DFT results

BiTaO4 (Pnna) by r2SCANh → formation energy from the elements -2.4 eV atom⁻¹
LiHCO3·H2O (P1) by DFT-r2SCAN → formation energy from the elements -1.4 eV atom⁻¹
KBiHf2O6 (R3) by DFT-PBE → formation energy from the elements -2.6 eV atom⁻¹
TlCuF3 (I4/mcm) by DFT-r2SCAN → formation energy from the elements -1.9 eV atom⁻¹
La2MnGaO6 (I4/mmm) by DFT-r2SCAN → formation energy from the elements -2.9 eV atom⁻¹
SiAsH (R-3) by r2SCAN+rVV10 → formation energy from the elements 0.0 eV atom⁻¹
LuFe4Ga8 (I4/mmm) by DFT-r2SCAN → formation energy from the elements -0.2 eV atom⁻¹
icosahedral boron arsenide (B6As) by DFT-r2SCAN → formation energy from the elements -0.2 eV atom⁻¹
Ba3Co3O8 (P21/m) by r2SCAN+U → formation energy from the elements -2.0 eV atom⁻¹
Mn2NbO6 (P42/mnm) by DFT-r2SCAN → formation energy from the elements -2.4 eV atom⁻¹
Na2Pb2S3 (R-3m) by r2SCAN+rVV10 → formation energy from the elements -0.7 eV atom⁻¹
Na3Mn2NiP3 (Pmmn) by DFT-r2SCAN → formation energy from the elements -0.6 eV atom⁻¹
CaMn4Al8 (I4/mmm) by DFT-r2SCAN → formation energy from the elements -0.3 eV atom⁻¹
Fr2KYCl6 (Fm-3m) by DFT-HSE06 → formation energy from the elements -2.3 eV atom⁻¹
cubic double perovskite Ba2CaMoO6 by r2SCANh → formation energy from the elements -2.9 eV atom⁻¹
NbOsB (P-62m) by DFT-r2SCAN → formation energy from the elements -0.6 eV atom⁻¹
Cr3RhN (P-4m2) by DFT-PBEsol → formation energy from the elements -0.3 eV atom⁻¹
Zn2Mn7S9 (P3m1) by DFT-r2SCAN → formation energy from the elements -1.1 eV atom⁻¹
MgV7O8 (C2/m) by DFT-r2SCAN → formation energy from the elements -2.3 eV atom⁻¹
spinel CoFe2O4 (Fd-3m) by DFT-r2SCAN → formation energy from the elements -1.5 eV atom⁻¹ [observed: formation enthalpy = -1088.7 kJ/mol (cubic, 298 K)]
Na3Fe4O8 (P-4) by r2SCAN+U → formation energy from the elements -1.6 eV atom⁻¹
Ca2MnCuSi2 (P4/nmm) by DFT-r2SCAN → formation energy from the elements -0.5 eV atom⁻¹
TbRh2Pd2Cd3 (Pn-3m) by DFT-r2SCAN → formation energy from the elements -0.5 eV atom⁻¹
CsMgSbF6 (F-43m) by DFT-HSE06 → formation energy from the elements -2.8 eV atom⁻¹
Hf2OsAl (Fm-3m) by DFT-r2SCAN → formation energy from the elements -0.4 eV atom⁻¹
LuCuTe2 (P63mc) by DFT-r2SCAN → formation energy from the elements -1.0 eV atom⁻¹
CsBiSe2 (R-3m) by DFT-PBE → formation energy from the elements -0.8 eV atom⁻¹
Rb2SnI6 (P21/c) by r2SCAN+rVV10 → formation energy from the elements -1.0 eV atom⁻¹
PdBi (R3) by DFT-r2SCAN → formation energy from the elements -0.2 eV atom⁻¹
Sr2BiCoO6 (P21/c) by r2SCAN+U → formation energy from the elements -2.0 eV atom⁻¹
KTlF4 (I41/a) by DFT-r2SCAN → formation energy from the elements -2.4 eV atom⁻¹
Na2Au9Zn8 (R-3m) by DFT-r2SCAN → formation energy from the elements -0.2 eV atom⁻¹